Simulation summary

We ran DD-r²SCAN + one-dimensional multiphonon theory with HSE06 coupling on Mn on the Zr site (MnZr) in monoclinic ZrO2 in P2_1/c (total spin moment of 4 μB in the +1 charge state and 3 μB in the 0 charge state) (remark: the spin is unsure; the host also self-traps holes; from an extrapolated curve; near or past the s-wave limit, so it only shows fast capture; such values missed their lab check badly, and real capture can be far faster) and found that its direct non-radiative multiphonon capture cross-section for holes at 300 K, defect initially in charge state 0 is 4.4e-14 cm². When a defect pair of interstitial H and In on the Zn site (H(i)–In(Zn)) in ZnO (spin state with total moment 1 μB for defect charge +1 and 0 μB for defect charge 0, metastable form of the defect at charge 0) is calculated with HSE06 + one-dimensional multiphonon theory (remark: one charge is never the lowest (negative U); the pair isn't bound at some charges; near or past the s-wave limit, so it only shows fast capture; such values missed their lab check badly, and real capture can be far faster), the direct MPE electron capture cross section at 300 K (initial charge +1) is 3.7e-13 cm², the direct MPE electron capture cross section at 150 K (initial charge +1) is 4e-13 cm², the direct MPE electron capture cross section at 450 K (initial charge +1) is 3.5e-13 cm², the electron capture coefficient Cn at 300 K by direct multiphonon capture, initial charge state +1 is 8.8e-06 cm³/s and the Ea of the electron capture cross section around 300 K, defect initially in charge state +1 is 0.00 eV.